DFT results

Calculations on the reaction GaMe3 → GaMe2* + Me* (GaMe3 = trimethylgallium) on amorphous HfO2 with 6.7 OH/nm² (surface cell area 1.19 nm², p = 10 Pa) with transition-state theory on HSE06-D3(BJ)//r²SCAN+rVV10 (remark: r2SCAN+rVV10 missed its lab check on sticking probabilities; one patch of a glass that a learned potential made; with estimated vibrations) yield a log10 of the forward rate constant from the adsorbed state (s⁻¹) at 250 °C of 4.8.
Calculations on the reaction O-[C4H12NSi]* + HfCp2Me2 → O-Hf(C5H5)2Me* + [C4H12NSi]Me (HfCp2Me2 = bis(cyclopentadienyl)dimethylhafnium) at a full inhibitor layer of bis(dimethylamino)dimethylsilane (bound by SiMe2(NMe2)2 + H* → SiC4H12N* + C2H7N; 2.1 per nm²) on amorphous SiO2 with 4.1 OH/nm² (surface cell area 1.45 nm², p = 10 Pa) with transition-state theory on ωB97M-V//r²SCAN+rVV10 (remark: not checked against measurements; a higher saddle may lie on the way; from a constrained structure, not a true saddle; one patch of a glass that a learned potential made; the slab has a lower form; with estimated vibrations) yield a log10 of the forward rate constant from the adsorbed state (s⁻¹) at 250 °C of -15.3.
Calculations on the reaction Zr(NMe2)4 → ZrC8H24N4* (in which the surface's N-Si bond parts; Zr(NMe2)4 = tetrakis(dimethylamido)zirconium) on amorphous Si3N4 with 4.3 NH2 and 4.3 NH per 100 Å² of surface (surface cell area 1.16 nm², p = 10 Pa) with transition-state theory on HSE06-D3(BJ)//r²SCAN+rVV10 (remark: r2SCAN+rVV10 missed its lab check on sticking probabilities; its edge-sharing tetrahedra may be unusually reactive; one patch of a glass that a learned potential made; the slab has a lower form; with estimated vibrations) yield a log10 of the forward rate constant from the adsorbed state (s⁻¹) at 250 °C of -2.0.
With transition-state theory on rev-vdW-DF2//r²SCAN+rVV10, we obtain for the reaction [C4H11O3P]* + Ru(tmm)(CO)3 → [C4H11O3P]Ru(tmm)(CO)2* + CO (Ru(tmm)(CO)3 = tricarbonyl(trimethylenemethane)ruthenium) at a full inhibitor layer of butylphosphonic acid (bound by BuPO3H2 → PC4H10O3* + ½ H2; 5.7 per nm²) on bare Ru(0001) (1.57 nm² cell, gas at 10 Pa) (remark: not checked against measurements; from a constrained structure, not a true saddle; the reference layer relaxed to a lower form; with estimated vibrations) a log10 of the forward rate constant from the adsorbed state (s⁻¹) at 250 °C of -51.9.
With transition-state theory on rev-vdW-DF2//r²SCAN+rVV10, we obtain for the reaction Mo(CO)6 → Mo(CO)5* + CO* at a full inhibitor layer of methanesulfonic acid (bound by MeSO3H → CH3SO3* + ½ H2; 5.9 per nm²) on clean (110) surface of molybdenum (surface cell area 1.54 nm², p = 10 Pa) (remark: not checked against measurements; from a constrained structure, not a true saddle; the inhibitors move aside, over an unknown barrier; with estimated vibrations) a log10 of the forward rate constant from the adsorbed state (s⁻¹) at 250 °C of -52.2.
With transition-state theory on optB88-vdW//r²SCAN+rVV10, we obtain for the reaction O-H* + Ru(EtCp)2 → O-Ru(EtCp)* + EtCpH (Ru(EtCp)2 = bis(ethylcyclopentadienyl)ruthenium) at a full inhibitor layer of (dimethylamino)trimethylsilane (bound by SiMe3(NMe2) + H* → SiC3H9* + C2H7N; 3.9 per nm²) on amorphous Ta2O5 with 4.7 OH/nm² (surface cell area 1.27 nm², p = 10 Pa) (remark: not checked against measurements; crowded by its periodic images; from a constrained structure, not a true saddle; one patch of a glass that a learned potential made; the slab has a lower form; with estimated vibrations) a log10 of the forward rate constant from the adsorbed state (s⁻¹) at 250 °C of -53.7.
Calculations on the reaction Mo(PhEt)2 → C16H19Mo* + H* (by C-H scission, on the surface's metal atoms; Mo(PhEt)2 = bis(ethylbenzene)molybdenum) at a full inhibitor layer of bis(dimethylamino)dimethylsilane (bound by SiMe2(NMe2)2 → SiC4H12N* + C2H6N*; 1.1 per nm²), less one molecule per cell, on clean TiN (100) facet (surface cell area 1.78 nm², p = 10 Pa) with transition-state theory on optB88-vdW//r²SCAN+rVV10 (remark: not checked against measurements; from a constrained structure, not a true saddle; with estimated vibrations) yield a log10 of the forward rate constant from the adsorbed state (s⁻¹) at 250 °C of 3.6.
Calculations on the reaction [C3H8N]* + HfCp(NMe2)3 → NMe2* + [C3H8N]Hf(C5H5)(NMe2)2* (HfCp(NMe2)3 = (cyclopentadienyl)tris(dimethylamido)hafnium) at a full inhibitor layer of trimethylamine (bound by NMe3 → C3H8N* + ½ H2; 3.4 per nm²) on clean (110) surface of tungsten (surface cell area 1.48 nm², p = 10 Pa) with transition-state theory on optB88-vdW//r²SCAN+rVV10 (remark: not checked against measurements; from a constrained structure, not a true saddle; with estimated vibrations) yield a log10 of the forward rate constant from the adsorbed state (s⁻¹) at 250 °C of -23.0.
Calculations on the reaction ZnEt2 → ZnEt* + Et* (ZnEt2 = diethylzinc) on amorphous Al2O3 with 7.2 OH/nm² (surface cell area 1.11 nm², p = 10 Pa) with transition-state theory on ωB97M-V//r²SCAN+rVV10 (remark: r2SCAN+rVV10 missed its lab check on sticking probabilities; a higher saddle may lie on the way; a lower path may exist; one patch of a glass that a learned potential made; other bonds change too; the slab has a lower form; with estimated vibrations) yield a log10 of the forward rate constant from the adsorbed state (s⁻¹) at 250 °C of 0.3.
With transition-state theory on optB88-vdW//r²SCAN+rVV10, we obtain for the reaction O-H* + Si3H8 → O-SiH2(SiH3)* + SiH4 on amorphous Si2N2O (1.7 NH2/nm², 3.4 OH/nm², 3.4 NH/nm²) (surface cell area 1.18 nm², p = 10 Pa) (remark: r2SCAN+rVV10 missed its lab check on sticking probabilities; its edge-sharing tetrahedra may be unusually reactive; one patch of a glass that a learned potential made; the slab has a lower form; with estimated vibrations) a log10 of the forward rate constant from the adsorbed state (s⁻¹) at 250 °C of -3.2.
With transition-state theory on optB88-vdW//r²SCAN+rVV10, we obtain for the reaction Si-H* + BCl3 → Si-Cl* + BHCl2 on Si0.5Ge0.5(100)-(2×1), with one H on each dimer atom (1.22 nm² cell, gas at 10 Pa) (remark: r2SCAN+rVV10 missed its lab check on sticking probabilities; one random arrangement of the alloy; with estimated vibrations) a log10 of the forward rate constant from the adsorbed state (s⁻¹) at 250 °C of 6.2.
With transition-state theory on HSE06-D3(BJ)//r²SCAN+rVV10, we obtain for the reaction SiMe3(NMe2) → SiMe3* + NMe2* (with further changes of bonds; SiMe3(NMe2) = (dimethylamino)trimethylsilane) on Cu2O(100) with 5.6 bridging OH per nm² (a model of copper's native oxide) (1.43 nm² cell, gas at 10 Pa) (remark: r2SCAN+rVV10 missed its lab check on sticking probabilities; with estimated vibrations) a log10 of the forward rate constant from the adsorbed state (s⁻¹) at 250 °C of -3.9.
With transition-state theory on optB88-vdW//r²SCAN+rVV10, we obtain for the reaction Ru(tmm)(CO)3 → Ru(tmm)(CO)2* + CO* (Ru(tmm)(CO)3 = tricarbonyl(trimethylenemethane)ruthenium) at a full inhibitor layer of aniline (bound by aniline → aniline*; 1.8 per nm²) on clean (111) surface of platinum (surface cell area 1.67 nm², p = 10 Pa) (remark: not checked against measurements; from a constrained structure, not a true saddle; the inhibitors move aside, over an unknown barrier; the top may be a constrained point on the way into the layer; with estimated vibrations) a log10 of the forward rate constant from the adsorbed state (s⁻¹) at 250 °C of 5.8.
With transition-state theory on optB88-vdW//r²SCAN+rVV10, we obtain for the reaction [C5H7O2]* + MoCl5 → Cl* + [C5H7O2]MoCl4* at a full inhibitor layer of acetylacetone (enol) (bound by Hacac + OH* → C5H7O2* + H2O; 2.8 per nm²) on wurtzite CoO(0001) with 5.7 bridging OH per nm² (a model of cobalt's native oxide) (1.40 nm² cell, gas at 10 Pa) (remark: not checked against measurements; from a constrained structure, not a true saddle; its electronic state is in doubt; this method nearly closes the oxide's gap; with estimated vibrations) a log10 of the forward rate constant from the adsorbed state (s⁻¹) at 400 °C of -6.4.
With transition-state theory on ωB97M-V//r²SCAN+rVV10, we obtain for the reaction Si-H* + HfCl4 → Si-HfCl3* + HCl on silicon (100) surface, 2×1 dimer reconstruction, with one hydrogen atom on each dimer atom (surface cell area 1.18 nm², p = 10 Pa) (remark: r2SCAN+rVV10 missed its lab check on sticking probabilities; with estimated vibrations) a log10 of the forward rate constant from the adsorbed state (s⁻¹) at 250 °C of -5.6.
With transition-state theory on HSE06-D3(BJ)//r²SCAN+rVV10, we obtain for the reaction Ru(cymene)(chd) → C16H21Ru* + H* (by C-H scission; Ru(cymene)(chd) = (1,3-cyclohexadiene)(p-cymene)ruthenium) on amorphous WO3 with an OH density of 4.1 nm⁻², as a model of native W oxide (surface cell area 1.46 nm², p = 10 Pa) (remark: r2SCAN+rVV10 missed its lab check on sticking probabilities; a lower path may exist; an electron probably moves on adsorption; its electronic state is in doubt; one patch of a glass that a learned potential made; the adsorbed molecule is an ion; with estimated vibrations) a log10 of the forward rate constant from the adsorbed state (s⁻¹) at 250 °C of 0.5.
With transition-state theory on HSE06-D3(BJ)//r²SCAN+rVV10, we obtain for the reaction Hf(MeCp)2Me(OMe) → Hf(MeCp)2(OMe)* + Me* (Hf(MeCp)2Me(OMe) = methoxo(methyl)bis(methylcyclopentadienyl)hafnium) on amorphous TiO2 with 4.1 OH/nm² (surface cell area 1.46 nm², p = 10 Pa) (remark: r2SCAN+rVV10 missed its lab check on sticking probabilities; a lower path may exist; one patch of a glass that a learned potential made; the saddle covers only part of the step; with estimated vibrations) a log10 of the forward rate constant from the adsorbed state (s⁻¹) at 250 °C of 4.0.
With transition-state theory on rev-vdW-DF2//r²SCAN+rVV10, we obtain for the reaction Ru(tmm)(CO)3 → Ru(tmm)(CO)2* + CO (Ru(tmm)(CO)3 = tricarbonyl(trimethylenemethane)ruthenium) at a full inhibitor layer of acetic acid (bound by AcOH + OH* → C2H3O2* + H2O; 4.5 per nm²) on hydroxylated monoclinic ZrO2(-111) with 4.5 bridging OH nm⁻² (surface cell area 1.33 nm², p = 10 Pa) (remark: not checked against measurements; from a constrained structure, not a true saddle; with estimated vibrations) a log10 of the forward rate constant from the adsorbed state (s⁻¹) at 250 °C of -22.4.